{"compound": "m-HfO2(-111) with surface hydroxyls present as bridging OH (2.3 nm⁻²) and terminal OH (2.3 nm⁻²)", "system": "reaction O-H* + Ru(EtCp)2 → O-Ru(EtCp)* + EtCpH (Ru(EtCp)2 = bis(ethylcyclopentadienyl)ruthenium) at a full inhibitor layer of aniline (bound by aniline + OH* → C6H6N* + H2O; 4.6 per nm²), less one molecule per cell,, 1.31 nm² supercell, gas pressure 10 Pa", "method": "transition-state theory on rev-vdW-DF2//r2SCAN+rVV10", "remark": "not checked against measurements; from a constrained structure, not a true saddle; with estimated vibrations", "Arrhenius Ea of the reaction from the adsorbed state at 250 °C [eV]": 6.37, "log10 k_fwd (k_fwd in s⁻¹, adsorbed reactant) at 250 °C": -48.2, "log10 of the reaction probability at 250 °C": -60.7}